With ωB97M-V//ωB97X-D3(BJ), we obtain for gas-phase bond cleavage in InFI2⁻ yielding InFI + I⁻ (remark: not checked against measurements) a dissociation energy at 0 K of 1.99 eV.
Calculations on the gas-phase fragmentation of the TeCl anion to Cl⁻ and neutral Te with ωB97M-V//ωB97X-D3(BJ) (remark: not checked against measurements) yield a dissociation energy at 0 K of 1.37 eV.
With ωB97M-V//ωB97X-D3(BJ), we obtain for the gas-phase dissociation SnH2(vinyl)⁺ → SnH(vinyl) + H⁺ (remark: not checked against measurements) a dissociation energy at 0 K of 8.41 eV.
Calculations on the gas-phase dissociation TaEtCl3⁻ → TaCl3⁻ + C2H5 with ωB97M-V//ωB97X-D3(BJ) (remark: not checked against measurements; a ground state's spin is unsure) yield a dissociation energy at 0 K of 2.82 eV.
With ωB97M-V//ωB97X-D3(BJ), we obtain for the gas-phase dissociation PCl2(SMe)⁻ → PCl2⁻ + SMe (remark: not checked against measurements) a dissociation energy at 0 K of 2.16 eV.
Calculations on the gas-phase dissociation MoO2Cl2(SMe2)⁻ → MoOCl2(SMe2)⁻ + O with ωB97M-V//ωB97X-D3(BJ) (remark: not checked against measurements) yield a dissociation energy at 0 K of 6.02 eV.
Calculations on the dissociation of gas-phase WF4Cl2⁺ into WF4Cl⁺ and Cl with ωB97M-V//ωB97X-D3(BJ) (remark: not checked against measurements) yield a dissociation energy at 0 K of 0.57 eV.
Calculations on the gas-phase dissociation Ir(CO)(PMe3)⁻ → Ir(CO)⁻ + PMe3 with ωB97M-V//ωB97X-D3(BJ) (remark: not checked against measurements; includes a large, rough spin-orbit shift) yield a dissociation energy at 0 K of 1.99 eV.
Calculations on the gas-phase dissociation B(CF3)3⁺ (rearranged) → B(CF3)2⁺ (rearranged) + CF3 with ωB97M-V//ωB97X-D3(BJ) (remark: not checked against measurements; the ion is at best metastable) yield a dissociation energy at 0 K of -0.31 eV.
With ωB97M-V//ωB97X-D3(BJ), we obtain for the gas-phase dissociation CuCp(NCMe)⁻ (rearranged) → Cu(NCMe) + Cp⁻ (NCMe: acetonitrile) (remark: not checked against measurements) a dissociation energy at 0 K of 1.65 eV.
Calculations on loss of O⁺ from gas-phase MoOCl2⁺ leaving neutral MoCl2 with ωB97M-V//ωB97X-D3(BJ) (remark: not checked against measurements) yield a dissociation energy at 0 K of 10.97 eV.
Calculations on the gas-phase dissociation IrCp(CO)(PF3)⁺ → IrCp(CO)⁺ + PF3 with ωB97M-V//ωB97X-D3(BJ) (remark: not checked against measurements) yield a dissociation energy at 0 K of 2.43 eV.